## InGaZnO₄ in the amorphous state, In atom (with a share of the trapped electrons; neighbours O at 2.20, 2.26, 2.30 and 2.33 Å; nearest metal Zn at 2.67 Å; 1.78 Å from the defect) at an O vacancy holding one H (charge -1; as H on metal; the missing O was bonded to 1 In, 1 Ga and 1 Zn; nearest metals In at 1.8 Å, Zn at 1.9 Å, Ga at 2.1 Å, In at 2.7 Å and In at 3.5 Å)
HSE06 on r2SCAN geometries results
remark: such values missed their lab check, which had only other elements; a learned potential made the glass; it may ionize in a larger cell; metals trap two of the electrons, and in HSE06 such forms are almost never as stable as charge +1
¹¹⁵In nuclear quadrupole coupling constant (C_Q): -306 MHz
quadrupole asymmetry parameter η: 0.29

## In₂O₃ in the amorphous state, In atom (bonded to 5 O; 3.31 Å from the defect) at interstitial H (charge +1; as a hydroxyl; nearest metals In at 2.6 Å, In at 2.8 Å, In at 2.9 Å, In at 3.2 Å and In at 3.3 Å)
HSE06 on r2SCAN geometries results
remark: such values missed their lab check, which had only other elements; a learned potential made the glass
¹¹⁵In nuclear quadrupole coupling constant (C_Q): 264 MHz